Calculated properties

Compound	Functional	Electron mobility (μ_e) of the cell's absorber [cm²/Vs]	Hole mobility in the cell [cm²/Vs]
chalcopyrite CdSnP2	AMSET (on r²SCAN's bands)	3276.7	229.3